tetragonal Y2Pd6B in #123, neutral V_Pd defect (13-fold site), 36-site supercell, all Δμ = 0 relative to the elemental phases / LDA (remark: doubtful: it includes the strain energy of another functional's geometry) / E_f: 2.32 eV
orthorhombic Ni5Al in #65, Zn_Al defect, 1 in every 6 substituted / r²SCAN / DOS near EF (about ±0.4 eV): 0.877 states/eV per atom / electron spin polarization in an energy window around EF: -54.05 % / total magnetization of the cell: 13.3 μB / largest local spin magnetic moment μ_spin: 0.539 μB
monoclinic Fr4IrO4 in #12 / PBE0 (remark: not the ground state; doubtful) / theoretical largest gap near EF: 2.807 eV / theoretical E_LUMO − E_HOMO: 2.807 eV
rhombohedral Y8CGe3Te4 in #166, As_Ge defect, 1 in every 6 substituted / SCAN+rVV10 (remark: doubtful: it includes the strain energy of another functional's geometry) / substitutional energy: -1.84 eV
D022 NbPd3 in I4/mmm, Sn substituting for Pd (site 1 of 2), 1 in 27 / r²SCAN / DOS near EF (about ±0.4 eV): 0.483 states/eV per atom
K3NaH4 in Pm-3m / r2SCAN+D3(BJ) (remark: doubtful: the cell and its end members may not have kept one structure) / mixing energy relative to KH and NaH in the Fm-3m structure: 39.44 meV/atom
Mn2FeCo, (11-20) thin film, thickness ≈ 7 Å, Ti substituted for the outermost Mn / LDA (remark: doubtful) / WF: 3.56 eV
Cu2Si in P-62m, (10-10) surface, 15.9 Å film / HSE06 / theoretical E_gap: 0.00 eV
rhombohedral Co3Al4 in #160 / PBEsol+DMFT / long-time d-shell moment in the paramagnet (maximum over sites): 0.697 μB / maximum equal-time d-shell moment: 1.546 μB / QP mass enhancement: 1.947
sodium metathioantimonite, (001) thin film, thickness ≈ 11 Å, Tl substituted for the outermost Na / PBEsol / mean nearest-neighbour (NN) spacing: 2.577 Å / thickness d from the bottommost to the topmost atom: 10.60 Å / substituent–host NN distance in the slab: 3.009 Å
hexagonal Ca5Pb3(10-11) in #193, slab thickness = 5.2 Å / r²SCAN / mean nearest-neighbour (NN) spacing: 3.159 Å / film thickness (nucleus to nucleus): 4.458 Å / separation of the closest pair of atoms: 3.102 Å
orthorhombic Sr2Bi3 in #52 / r²SCAN / DOS near EF (about ±0.4 eV): 0.310 states/eV per atom
La2AsTe in R-3m / r²SCAN / volume per atom: 32.0 Å^3/atom
monoclinic SnGe6STe6 in #8, neutral Te_Ge defect (site 5 of 6), 42-site supercell, all Δμ = 0 relative to the elemental phases / HSE06 (remark: doubtful: it includes the strain energy of another functional's geometry) / E_f: 1.34 eV
Zr3Ti3Ge2Si in P31m, Sb substituting for Ge, 1 in 12 / HSE06 / DOS near EF (about ±0.4 eV): 0.438 states/eV per atom
KAgF3 in Pnma, (100) surface, 12.3 Å film / AM05 / WF: 6.17 eV
tetragonal ZrNi2Si2 in #139, Ag_Ni defect, 1 in every 10 substituted / HSE06 / substitutional energy: 2.10 eV
monoclinic CdHg3Mg4S2Se6 in #8 / HSE06 / Cd–neighbour distance averaged over the 4 closest atoms: 2.599 Å / Hg–neighbour distance averaged over the 4 closest atoms: 2.639 Å
orthorhombic strontium trisulfide(100) in #41, slab thickness = 13.5 Å / r²SCAN / surface energy γ: 0.33 J/m²
BaHfAu2Ga2 in P-6m2 / vdW-DF3-opt1 / DOS near EF (about ±0.2 eV): 0.506 states/eV per atom
Au2SnBi, (001) thin film, t_film ≈ 8 Å, surface ∥ parent {10-10}_hex, In replacing the outermost Bi / TASK / WF: 3.84 eV
monoclinic Hg6S5Se in #8 / Stillinger-Weber (force field) / volume per atom: 25.6 Å^3/atom
tetragonal Rb2TeCl2Br4(101) in #87, slab thickness = 6.1 Å / HSE06 / theoretical direct band gap: 3.370 eV
orthorhombic FeNiB in #62 / r²SCAN / a-axis length: 5.528 Å / b-axis length: 3.097 Å / cell length c: 6.331 Å